First-principles data

Task: estimate the r2SCAN result for C2 Pb1 Si2 Sn1 (P3m1) (remark: doubtful: it includes the strain energy of another functional's geometry).
Answer: formation energy from the elements 0.46 eV atom⁻¹

Q: What does RPBE give for LaReZn$_{2}$ intermetallic (P4/mmm) (remark: doubtful: it includes the strain energy of another functional's geometry)?
A: The formation energy from the elements is 0.27 eV atom⁻¹.

Q: What does r2SCAN give for cesium iron sulfide (Cs$_{4}$Fe$_{2}$S$_{5}$) (Cm) (remark: not the ground state; doubtful: it includes the strain energy of another functional's geometry)?
A: The formation energy from the elements is -0.95 eV atom⁻¹.

Task: estimate the PBEsol result for BaGa$_{5}$ intermetallic (P6/mmm).
Answer: formation energy from the elements -0.32 eV atom⁻¹

Q: What does LDA give for Ti$_{4}$PdPt$_{3}$Sn$_{4}$ intermetallic (P$\bar{4}$3m) (remark: doubtful: it includes the strain energy of another functional's geometry)?
A: The formation energy from the elements is -0.81 eV atom⁻¹.

Task: estimate the r2SCAN+rVV10 result for Cl3 F3 Lu2 (P$\bar{6}$m2).
Answer: formation energy from the elements -3.06 eV atom⁻¹

Task: estimate the r2SCAN+SOC result for Se2 Ta1 Te2 Y1 (P$\bar{6}$m2) (remark: doubtful: it includes the strain energy of another functional's geometry).
Answer: formation energy from the elements -0.85 eV atom⁻¹

Q: What does LAK give for AuCuSn$_{2}$ intermetallic (P$\bar{3}$m1) (remark: doubtful: it includes the strain energy of another functional's geometry)?
A: The formation energy from the elements is 0.08 eV atom⁻¹.